First-principles data

## CaMg5 (space group Cmmm, No. 65)
r2SCAN results
ΔH_f: -0.01 eV/atom

## V2FeNi5 (space group Pbam)
r2SCAN results
ΔH_f: -0.15 eV/atom

## Y5Fe2B6 (space group R-3m, No. 166)
r2SCAN results
ΔH_f: -0.44 eV/atom

## beta-silicon(IV) bromide
r2SCAN+rVV10 results
ΔH_f: -0.89 eV/atom

## ordered SrSn0.5Ge0.5 (space group Amm2, No. 38)
r2SCAN results
ΔH_f: -0.74 eV/atom

## LaMnFeC2 (space group I-4m2)
r2SCAN results
ΔH_f: -0.14 eV/atom

## V5Cr4Al (space group P4/mmm)
r2SCAN results
ΔH_f: -0.03 eV/atom

## TlLaCdSe3 (space group Cmcm, No. 63)
r2SCAN+rVV10 results
ΔH_f: -1.30 eV/atom

## Mg4IrPt2 (space group R-3m, No. 166)
r2SCAN results
ΔH_f: -0.62 eV/atom

## Fr2AgI5 (space group Fmmm, No. 69)
r2SCAN+rVV10 results
ΔH_f: -0.93 eV/atom

## La2RuPd3Ge4 (space group P-4m2, No. 115)
r2SCAN results
ΔH_f: -0.83 eV/atom

## Rb3CePu2Te6 (space group C2/m, No. 12)
r2SCAN+rVV10 results
ΔH_f: -1.53 eV/atom

## LaNiPtAl5 (space group Imm2, No. 44)
r2SCAN results
ΔH_f: -0.80 eV/atom

## Dy2Pt7In16 (space group Cmmm, No. 65)
r2SCAN results
ΔH_f: -0.65 eV/atom

## Ba3SnN (space group P6_3/mmc, No. 194)
r2SCAN+rVV10 results
ΔH_f: -0.78 eV/atom

## La2RuRh4B4 (space group Fmmm, No. 69)
r2SCAN results
ΔH_f: -0.74 eV/atom

## Sc5Cu2Sb (space group I4/mcm)
r2SCAN results
ΔH_f: -0.47 eV/atom

## Ti2Pt2Ag (space group P4/mbm)
r2SCAN results
ΔH_f: -0.74 eV/atom

## Hf3Ru3Ge2Si (space group P-62m, No. 189)
r2SCAN results
ΔH_f: -0.90 eV/atom

## YPd7Au4 (space group P-1, No. 2)
r2SCAN results
ΔH_f: -0.37 eV/atom

## RbNaTaCl6 (space group P-31c, No. 163)
r2SCAN+rVV10 results
ΔH_f: -1.86 eV/atom

## Ca8MgZn2 (space group C2/m)
r2SCAN results
ΔH_f: -0.07 eV/atom

## Li4Dy3ScSe8 (space group R-3m, No. 166)
r2SCAN results
ΔH_f: -1.92 eV/atom

## Rb2AmTe3O12 (space group R-3m, No. 166)
r2SCAN results
ΔH_f: -1.62 eV/atom

## Tl2PdAs2Se6 (space group P-3, No. 147)
r2SCAN+rVV10 results
ΔH_f: -0.28 eV/atom

## YAlSe3 (space group Ama2)
r2SCAN+rVV10 results
ΔH_f: -1.56 eV/atom

## Ba2PrNbO6 (space group P2_1/c, No. 14)
r2SCAN results
ΔH_f: -3.27 eV/atom

## Zr3C2S (space group P63/mmc)
r2SCAN results
ΔH_f: -1.38 eV/atom

## Ba3NpO6 (space group C2/m)
r2SCAN+U results
ΔH_f: -3.18 eV/atom
lab value: Ba3NpO6 (phase not stated): formation enthalpy -3085.6 kJ/mol (single crystal, 298 K)

## Ba4AuSn (space group C2/c)
r2SCAN results
ΔH_f: -0.59 eV/atom

## La3RhAu2 (space group C2/m, No. 12)
r2SCAN results
ΔH_f: -0.82 eV/atom

## Mg2RuGe (space group P63/mmc)
r2SCAN results
ΔH_f: -0.26 eV/atom